[HSE06] BaSrPdGa (R3m), at 4 GPa: lowest zone-centre optic mode frequency (negative when imaginary) = 60.87 cm^-1
[HSE06] V2Ag (Fmmm): lowest zone-centre optic mode frequency (negative when imaginary) = 58.39 cm^-1
[PET-MAD-S 1.6 (machine-learned potential)] Ca6Se3O2 (C2/m), -0.5% biaxial strain in the (001) plane: lowest zone-centre optic mode frequency (negative when imaginary) = 43.48 cm^-1
[PBEsol] Ga3In2N4Sb (Cm): lowest zone-centre optic mode frequency (negative when imaginary) = 48.71 cm^-1
[HSE06] FeSi2 (P42/mnm), on the lattice of FeGe2: lowest zone-centre optic mode frequency (negative when imaginary) = 159.3 cm^-1
[PET-OMat-S (machine-learned potential)] CaAlSi (P4/nmm): lowest zone-centre optic mode frequency (negative when imaginary) = 134.5 cm^-1
[r²SCAN] AgGaGeSe4 (I-4), -1.2% uniaxial strain along [100]: lowest zone-centre optic mode frequency (negative when imaginary) = 48.43 cm^-1, ε_∞ (isotropic average) = 7.602, orientationally averaged refractive index in the long-wavelength limit = 2.757
[HSE06] chalcopyrite ZnSnN2 (I-42d), at 2.5 GPa: lowest zone-centre optic mode frequency (negative when imaginary) = 147.0 cm^-1
[PBEsol] LaAg2GeSi (I4mm), +2.4% biaxial strain in the (001) plane: lowest zone-centre optic mode frequency (negative when imaginary) = 64.94 cm^-1
[r2SCAN+D3(BJ)-ATM] BaMgCu2V2O8 (P-3): lowest zone-centre optic mode frequency (negative when imaginary) = 76.16 cm^-1, ε_∞ (isotropic average) = 5.429, orientationally averaged refractive index in the long-wavelength limit = 2.330
[PET-OMat-S (machine-learned potential)] Mg2Pd3Sn (P-3m1): lowest zone-centre optic mode frequency (negative when imaginary) = 75.03 cm^-1
[r²SCAN] Ag2ZnSiS4 (I-4): lowest zone-centre optic mode frequency (negative when imaginary) = 32.14 cm^-1, ε_∞ (isotropic average) = 5.882, orientationally averaged refractive index in the long-wavelength limit = 2.425, double refraction (n_e − n_o) = -0.075
[HSE06] Pb5S4Te (R-3m), +1% biaxial strain in the (11-20) plane: lowest zone-centre optic mode frequency (negative when imaginary) = -39.18 cm^-1
[GFN1-xTB (tight binding)] Al2InP3 (P6_322), -1.2% biaxial strain in the (10-10) plane: lowest zone-centre optic mode frequency (negative when imaginary) = 76.69 cm^-1
[r²SCAN] Zn2SnGeN4 (I-4): lowest zone-centre optic mode frequency (negative when imaginary) = 155.3 cm^-1, orientation-averaged phonon thermal conductivity at 300 K = 43.82 W/(m·K), basal-plane (⊥ c) lattice thermal conductivity at T = 300 K = 42.50 W/(m·K), phonon thermal conductivity along the c-axis at 300 K = 46.47 W/(m·K), average lattice thermal conductivity of the isotopically pure crystal at 300 K = 47.46 W/(m·K)
[CAM-B3LYP] In2Al3Sb5 (I-4m2), at 1 GPa: lowest zone-centre optic mode frequency (negative when imaginary) = 45.60 cm^-1
[PBEsol] Sr4PtPd (C2/m): lowest zone-centre optic mode frequency (negative when imaginary) = 35.13 cm^-1
[HSE06] tetragonal Fe2B (I4/mcm), at 8 GPa: lowest zone-centre optic mode frequency (negative when imaginary) = -180.9 cm^-1
[HSE06] lithium nitride (Pm-3m): lowest zone-centre optic mode frequency (negative when imaginary) = 268.3 cm^-1
[HSE06] hcp Ru (P63/mmc), +3% uniaxial strain along [11-20], other dimensions held: lowest zone-centre optic mode frequency (negative when imaginary) = 208.1 cm^-1
[PBEsol] L12 Pt3Ga (Pm-3m): lowest zone-centre optic mode frequency (negative when imaginary) = 94.57 cm^-1
[HSE06] BaSrPtGa (R3m): lowest zone-centre optic mode frequency (negative when imaginary) = 52.62 cm^-1
[PET-MAD-S 1.6 (machine-learned potential)] Zn2Mg2SeTe3 (R3m), -2% uniaxial strain along [11-20]: lowest zone-centre optic mode frequency (negative when imaginary) = 30.91 cm^-1
[r²SCAN] LaPtSi (I41md), -1.5% biaxial strain in the (001) plane: lowest zone-centre optic mode frequency (negative when imaginary) = 74.60 cm^-1
[B1WC] InAuI2 (C2/m): lowest zone-centre optic mode frequency (negative when imaginary) = 25.95 cm^-1
[HSE06] Na2YAsO4 (P2/m): lowest zone-centre optic mode frequency (negative when imaginary) = -336.2 cm^-1
[PBEsol] La2PtCu (Amm2), -3.6% biaxial strain in the (100) plane: lowest zone-centre optic mode frequency (negative when imaginary) = 69.89 cm^-1
[HSE06] NbRh2Cu (P4/mmm): lowest zone-centre optic mode frequency (negative when imaginary) = 119.2 cm^-1
[PBEsol] Sb4AlNAs4 (I-4), +1% uniaxial strain along [110]: lowest zone-centre optic mode frequency (negative when imaginary) = 48.86 cm^-1
[PBEsol] SrCu2Te2 (I4/mmm), +2.4% uniaxial strain along [100]: lowest zone-centre optic mode frequency (negative when imaginary) = 22.38 cm^-1
[PET-MAD-S 1.6 (machine-learned potential)] Y2CdCu (P4/mmm): lowest zone-centre optic mode frequency (negative when imaginary) = 47.22 cm^-1
[PBEsol] RbCsPtF6 (P312): lowest zone-centre optic mode frequency (negative when imaginary) = -41.83 cm^-1, ε_∞ (isotropic average) = 2.131, orientationally averaged refractive index in the long-wavelength limit = 1.460, double refraction (n_e − n_o) = -0.055